* Ge at the Rh(111)/β-Si3N4(0001) coincidence interface, substitution at the most compressed Rh site, coverage one solute per 1.56 nm², 25 and 3 surface cells matched, relative rotation 30°, Si3N4 strained 2% and 2%: r2SCAN (remark: not checked against measurements; an idealized interface, with no sites tried inside the Si3N4) solute segregation energy, referenced to a substitutional site in bulk Rh (negative values favour segregation) 0.29 eV
* Ni segregant at the Ta-terminated Rh(111)/WC-type TaN(0001) coincidence interface, solute replacing the most open Rh atom, one per 1.00 nm², 16:13 surface-cell coincidence, 13.9° rotation, strain on TaN 1.5% and 1.5%: r2SCAN (remark: not checked against measurements; an idealized interface, with no sites tried inside the TaN) solute segregation energy, referenced to a substitutional site in bulk Rh (negative values favour segregation) 0.02 eV